First-principles data

optB88-vdW//rev-vdW-DF2 predicts that the reaction chd* → cyclo[CH2CHCHCHCHCH]* + H* on Ru(0001) precovered with 2.5 acac per nm² (1.59 nm² cell, acac: acetylacetonate, chd: 1,3-cyclohexadiene) (remark: the same calculation in rev-vdW-DF2 missed its lab check on clean surfaces' barriers) has a barrier height from the adsorbed reactant to the transition state of 0.02 eV.
DD-RSH-CAM gives interstitial Ag in alpha-As2Se3 a closest silver–selenium distance, charge state +1 of 2.73 Å and a closest silver–arsenic distance, charge state -1 of 2.54 Å.
LAK on r²SCAN geometries predicts that an O atom (bonded to 2 Ga and 1 Zn at 1.82 to 1.98 Å) in amorphous multicomponent oxide with In, Ga and Zn cations in a mole ratio of 1:3:6 (defect-free quenched configuration #7) (remark: such values missed their lab check; a learned potential made the glass) has a nuclear quadrupole coupling constant C_Q of ¹⁷O of 5.08 MHz.
HSE06+D3(BJ) gives the W_Hf defect near the amorphous HfO2/1L WS2 interface (d = 2.2 Å from interface 1 into a-HfO2, local coordination 7 × O) (remark: one site in one model; one charge is only metastable; the defect moves or rebonds away from this site; not converged with the cell's size; its depth differs with its charge; this method missed its lab check; includes rebonding) a mass-weighted displacement ΔQ between charge states +1 and -1 of 25.8 amu^½ Å.
HISS gives Fe at an interstitial site near the interface between (001)-oriented silicon and its SiO2 overlayer in model 2 (1.5 Å into Si, measured from interface 1, 4 O bonds (q = +2), 6 Si bonds (q = -2)) (remark: one site in one model; one charge is only metastable; includes a wider rearrangement of the stack; the defect moves or rebonds away from this site) a trap energy ET − EV for the 0/-1 transition, referenced to the Si valence band of 2.19 eV.
HSE06//r²SCAN+rVV10 predicts that fluorinated bixbyite Y2O3(111), with 3.1 bridging F per nm², after adsorbing 2.1 HF per nm² (1.94 nm² cell) has an E_HOMO of the slab's top half (vs. vacuum level) of -6.31 eV and a conduction band minimum of the slab's upper half relative to vacuum of -1.15 eV.
DD-PBE0 on HSE06 geometries predicts that a Re-on-Ga substitution in GaN (charge +1, spin 1/2, about Cs symmetry, nucleus: Ga with 4 N at 1.94 to 1.98 Å, 3.28 Å from the atom with the most spin, mean of 2 alike) has a CQ(⁶⁹Ga) of 8.67 MHz and an integrated spin magnetization in the atom's Voronoi volume of 0.006 electrons.
DD-RSH-CAM gives an Y-on-Zr substitution in ordered Hf0.5Zr0.5O2 (Cmmm) an yttrium displacement from the lattice site in the +1 charge state of 0.10 Å.
PBEsol gives a single Al adatom on Ta(110) under 3% of biaxial compression (remark: not checked against measurements) a hopping barrier along the easiest diffusion direction of 0.297 eV.
LAK on r²SCAN geometries gives an O atom (bonded to 3 Ga; 3.23 Å from the defect) at interstitial H (charge -1; as a hydroxyl; nearest metals Ga at 2.5 Å, In at 2.7 Å, In at 3.0 Å, Ga at 3.1 Å and Zn at 3.1 Å) in amorphous multicomponent oxide with In, Ga and Zn cations in a mole ratio of 1:2:1 (remark: such values missed their lab check; a learned potential made the glass; it may ionize in a larger cell; metals trap two of the electrons, and in HSE06 such forms are almost never as stable as charge +1) a nuclear quadrupole coupling constant C_Q of ¹⁷O of 4.42 MHz.
r2SCAN predicts that a Zn atom (bonded to 4 O; 3.19 Å from the defect) at an O vacancy holding two H (charge 0; as two H on metals; the missing O was bonded to 1 Ga and 3 Zn; nearest metals Ga at 1.8 Å, Zn at 2.0 Å, Zn at 2.7 Å, Zn at 2.8 Å and Zn at 3.1 Å) in a-Ga-Zn-O (cation ratio Ga:Zn = 1:5) (remark: such values missed their lab check; a learned potential made the glass) has a ⁶⁷Zn quadrupolar coupling constant C_Q of 16.3 MHz and an asymmetry parameter η of the electric field gradient tensor of 0.84.
PBEsol on r²SCAN geometries gives amorphous SnO2 with one added Ni atom (charge q = +3, EF − E_VBM = Eg/2, mean of the per-cell minimum-energy sites) (remark: not checked against measurements; a learned potential made the glass) an E_sol (ref. bulk Ni) of -2.71 eV and a solution energy relative to an isolated Ni atom of -8.17 eV.
r²SCAN molecular dynamics gives the recoil ejection of Zn from the surface of non-crystalline InGaZnO4 with OH, rearranged, then with 3.4 bromine per nm² replacing OH (θ = 0° kick along the outward normal to Zn, anchored by 3 Zn-O and 1 Zn-Br bonds, 1.80 Å below the highest atom, 1.16 nm² cell, 0 K) (remark: not checked against measurements; it probably has to squeeze past another atom; a learned potential made the glass) an Eth for recoil ejection of 13.0 eV and a threshold recoil energy normalized to the frozen-atom removal energy of 1.75.
r²SCAN+rVV10 gives the band of the antisymmetric C-H stretch of CH2 bonded to C and Ru (2 modes per cell) at the reacting site after the step Ru(dmbd)(CO)3 → Ru(dmbd)(CO)2* + CO* (dmbd = 2,3-dimethylbutadiene) on bare (110)-oriented W (cell area 1.1 nm²) (remark: such values missed their lab check in r2SCAN+rVV10; the product may have lower forms) an intensity-weighted band centre (harmonic) of 3204 cm^-1, a fundamental frequency in the Morse oscillator model of 3078 cm^-1 and a harmonic frequency of the deuterated isotopologue (D replacing H) of 2384 cm^-1.
PBEsol on HSE06 geometries predicts that C on O's site next to Cl on O's site in monoclinic ZrO2 (P21/c) (charge -2, spin 1/2, on the O site with 4 Zr at a mean 2.21 Å and the O site with 3 Zr at a mean 2.09 Å, about C1 symmetry, nucleus: Zr with 7 O at 2.06 to 2.29 Å, 5.55 Å from the atom with the most spin) has an integrated spin magnetization in the atom's Voronoi volume of 0.008 electrons.
ωB97M-V//ωB97X-D3(BJ) gives the gas-phase dissociation GaMe3(thf)⁺ → GaMe3⁺ + THF (thf: tetrahydrofuran) (remark: not checked against measurements) a ΔE of dissociation at 0 K of 1.60 eV.